Formula & Case & Functional & Remark & Thermochemical threshold energy at 0 K [eV] \\
\hline
gas-phase dissociative ionization e⁻ + TiMeF3 → TiF3⁺ + CH3 + 2 e⁻ & - & ωB97M-V//ωB97X-D3(BJ) & not checked against measurements & 11.85 \\
the gas-phase dissociative electron attachment e⁻ + TiCpH → TiCp⁻ + H & - & PBE0-D3(BJ)//ωB97X-D3(BJ) & not checked against measurements; a ground state's spin is unsure & 2.70 \\
dissociative attachment process e + ClNO → Cl + NO⁻ in the gas phase & - & B2GP-PLYP-D3(BJ)//ωB97X-D3(BJ) & not checked against measurements & 1.41 \\
gas-phase electron-impact dissociative ionization e + C$_2$H$_5$Cl → C$_2$H$_5$⁺ + Cl + 2e & parent molecule: chloroethane & PBE0-D3(BJ)//ωB97X-D3(BJ) & - & 11.70 \\
gas-phase dissociative ionization e⁻ + SiF(NMe2)3 → SiF(NMe2)2⁺ + NMe2 + 2 e⁻ & - & PBE0-D3(BJ)//ωB97X-D3(BJ) & not checked against measurements & 10.05 \\
gas-phase dissociative electron attachment e⁻ + MeSO3H → CH2SO2OH + H⁻ & parent molecule: methanesulfonic acid & r2SCAN-D4//ωB97X-D3(BJ) & not checked against measurements & 3.54 \\
the gas-phase dissociative electron attachment e⁻ + MoMe → Mo⁻ + CH3 & - & ωB97M-V//ωB97X-D3(BJ) & not checked against measurements & 1.46 \\
gas-phase ion-pair formation e⁻ + Ir(OMe)2 → Ir(OMe)⁻ + OCH3⁺ (rearranged) + e⁻ & - & B2GP-PLYP-D3(BJ)//ωB97X-D3(BJ) & not checked against measurements; a ground state's spin is unsure; spin-contaminated & 9.64 \\
gas-phase ion-pair formation e⁻ + AsH2(tBu) → AsH(tBu)⁺ (rearranged) + H⁻ + e⁻ & - & ωB97M-V//ωB97X-D3(BJ) & not checked against measurements & 9.97 \\
the gas-phase dissociative ionization e⁻ + Zr(SH)2 → Zr(SH)⁺ + SH + 2 e⁻ & - & PBE0-D3(BJ)//ωB97X-D3(BJ) & not checked against measurements; a ground state's spin is unsure & 10.48 \\
the gas-phase dissociative electron attachment e⁻ + GeMe(OMe)2 → Ge(OMe)2⁻ + CH3 & - & B2GP-PLYP-D3(BJ)//ωB97X-D3(BJ) & not checked against measurements & 0.75 \\
dissociative attachment process e + Ta(GeH$_3$)Cl$_4$ → Cl + Ta(GeH$_3$)Cl$_3$⁻ in the gas phase & - & r2SCAN-D4//ωB97X-D3(BJ) & not checked against measurements & 1.99 \\
process SiH(NSi$_2$H$_6$)(g) + e⁻ → Si(NSi$_2$H$_6$)(g) + H⁺(g) + 2e⁻ & - & B2GP-PLYP-D3(BJ)//ωB97X-D3(BJ) & not checked against measurements & 16.68 \\
gas-phase ion-pair formation e⁻ + GaCpCl2 → GaCl2⁻ + Cp⁺ + e⁻ & - & r2SCAN-D4//ωB97X-D3(BJ) & not checked against measurements & 7.76 \\
electron-induced dipolar dissociation of gaseous SeBr(NH$_2$) into Br⁻ and Se(NH$_2$)⁺ & - & PBE0-D3(BJ)//ωB97X-D3(BJ) & not checked against measurements & 7.49 \\
the gas-phase dissociative ionization e⁻ + TeO(OH) → TeO + OH⁺ + 2 e⁻ & - & ωB97M-V//ωB97X-D3(BJ) & not checked against measurements & 15.71 \\